The etch step (*O)2SiF2 + COF2(g) → (*O)SiF3 + *OCOF (COF2 breaking the Si-O back bond) on F/SiO2(0001) (α-quartz, F coverage 9.7 nm⁻²) (cell area 1.44 nm²) was studied in transition-state theory on HSE06-D3(BJ)//r2SCAN+rVV10 with a CCSD(T) cluster correction (remark: r2SCAN+rVV10 missed its lab check on barriers), where its log10 of the rate of crossing the barrier in s⁻¹ (from the gas at 1 Torr, per free site, 25 °C) equals -39.9, its log10 of the rate of crossing the barrier in s⁻¹ (from the gas at 1 Torr, per free site, 250 °C) equals -22.7, its log10 of the rate of crossing the barrier in s⁻¹ (from the gas at 1 Torr, per free site, 600 °C) equals -13.3, its log10 of the rate constant of crossing the barrier in s⁻¹ (from the adsorbed state, 25 °C) equals -32.3 and its log10 of the rate constant of crossing the barrier in s⁻¹ (from the adsorbed state, 250 °C) equals -14.0.

The reaction SiH3CH3(g) → SiH2CH3* + H* (dissociative adsorption) at the two atoms of one dimer (bare Si and bare Si) on 2×1-reconstructed clean Si(001) surface at −1.5% biaxial in-plane strain (2.29 nm² supercell) was studied in transition-state theory on rev-vdW-DF2//r2SCAN+rVV10 (remark: r2SCAN+rVV10 missed its lab check on barriers), where its log10 of the rate of crossing the barrier in s⁻¹ (from the gas at 1 Torr, per free site, 400 °C) equals 2.5, its log10 of the rate of crossing the barrier in s⁻¹ (from the gas at 1 Torr, per free site, 600 °C) equals 2.4, its log10 of the rate of crossing the barrier in s⁻¹ (from the gas at 1 Torr, per free site, 800 °C) equals 2.4, its log10 of the rate of crossing the barrier in s⁻¹ (from the gas at 1 Torr, per free site, 1000 °C) equals 2.4, its log10 of the rate constant of crossing the barrier in s⁻¹ (from the adsorbed state, 400 °C) equals 9.5 and its log10 of the rate constant of crossing the barrier in s⁻¹ (from the adsorbed state, 600 °C) equals 10.1.

Within transition-state theory on r2SCAN+rVV10, the reaction H(g) + Cl* → HCl(g) (abstraction by a radical) at a surface Si atom on Cl-covered Si0.5Ge0.5(001)-2×1, strained to the lattice of Si (−2.0%) (2.36 nm² cell) (remark: this method missed its lab check on barriers; one random arrangement of the alloy) is found to have a log10 of the rate of crossing the barrier in s⁻¹ (from the gas at 1 Torr, per free site, 400 °C) of 4.5, a log10 of the rate of crossing the barrier in s⁻¹ (from the gas at 1 Torr, per free site, 600 °C) of 4.9, a log10 of the rate of crossing the barrier in s⁻¹ (from the gas at 1 Torr, per free site, 800 °C) of 5.1 and a log10 of the rate of crossing the barrier in s⁻¹ (from the gas at 1 Torr, per free site, 1000 °C) of 5.3.

Within transition-state theory on r2SCAN+rVV10, the reaction BCl3(g) + H* → BCl2* + HCl(g) (exchange with a surface group; the two bonds swap partners) at a surface Ge atom on H-covered Ge(110) (1.36 nm² supercell) (remark: not checked against measurements) is found to have a log10 of the rate of crossing the barrier in s⁻¹ (from the gas at 1 Torr, per free site, 300 °C) of -10.4, a log10 of the rate of crossing the barrier in s⁻¹ (from the gas at 1 Torr, per free site, 400 °C) of -8.5, a log10 of the rate of crossing the barrier in s⁻¹ (from the gas at 1 Torr, per free site, 500 °C) of -7.1, a log10 of the rate constant of crossing the barrier in s⁻¹ (from the adsorbed state, 300 °C) of -2.0, a log10 of the rate constant of crossing the barrier in s⁻¹ (from the adsorbed state, 400 °C) of 0.1 and a log10 of the rate constant of crossing the barrier in s⁻¹ (from the adsorbed state, 500 °C) of 1.7.